Calculated properties

| Crystal | System | Theory | Remark | Result |
|---|---|---|---|---|
| ZrO₂(-111) (monoclinic, clean surface) | surface Zr atom (bonded to 6 O, and to Cl of the adsorbate; 1.4 Å below the adsorbate-free surface's top heavy atom; one of 4 alike) beside intact adsorbed HfCl4, surface coverage 0.75 nm⁻² | HSE06 ΔSCF on r2SCAN+rVV10 geometries | its lab check passed, but had no case like this; partly dissociated, with a bond stretched by over 18%; less sure for a transition metal in a compound | ΔBE(Zr 3d5/2) vs. the substrate peak 0.01 eV |
| a-SiO₂ (4.1 OH/nm²) | Zr atom (bonded to 4 N, and to 2 O of the surface) of intact adsorbed Zr(NMe2)4, surface coverage 0.69 nm⁻² | HSE06 ΔSCF on r2SCAN+rVV10 geometries | not checked against measurements; one small patch, and a learned potential made the glass; the surface is metastable, as it has a lower form; at best metastable, as a reacted form is lower; less sure for a transition metal in a compound | core-level Zr 3d5/2 binding-energy shift (relative to Zr bonded to 4 N in gaseous Zr(NMe2)4) 0.54 eV |
| pristine NiAl(110) | Zr atom (bonded to 4 N, and to Ni of the surface) of intact adsorbed Zr(NMe2)4, surface coverage 1.08 nm⁻² | r2SCAN ΔSCF on r2SCAN+rVV10 geometries | not checked against measurements; less sure for a transition metal in a compound | core-level Zr 3d5/2 binding-energy shift (relative to Zr bonded to 4 N in gaseous Zr(NMe2)4, after adding the adsorbate-free surface's work function) -0.07 eV; initial-state part of the Zr 3d5/2 shift (relative to Zr bonded to 4 N in gaseous Zr(NMe2)4, after adding the adsorbate-free surface's work function) 2.24 eV; final-state (screening) part of the Zr 3d5/2 shift (relative to Zr bonded to 4 N in gaseous Zr(NMe2)4, after adding the adsorbate-free surface's work function) -2.31 eV |